C5FeS5 (C2/c); rVV10; electron band mass 2.83 m₀
ZrTiO4 (I41md), at 6 GPa; DFT-PBEsol; electron band mass 1.08 m₀